Computed values

When ordered Mg2AgIn0.5Ga0.5S4 in Amm2, No. 38 is calculated with mBJ, the strong-absorption edge at α = 10 × 10⁴ cm⁻¹ is 3.856 eV, the spectral reflectance at 589 nm is 13.25 %, the refractive index n (λ = 589 nm) is 2.145, the absorption index k at 589 nm is 0.000, the refractive index n (λ = 193 nm) is 2.439 and the absorption index k at 193 nm is 0.849.
We ran HSE12s on ordered Al0.5In0.5B4P3Sb2 in Pm, No. 6 and found that its strong-absorption edge at α = 10 × 10⁴ cm⁻¹ is 3.023 eV, its spectral reflectance at 589 nm is 30.23 %, its refractive index n (λ = 589 nm) is 3.441, its absorption index k at 589 nm is 0.057, its refractive index n (λ = 193 nm) is 1.996 and its absorption index k at 193 nm is 3.327.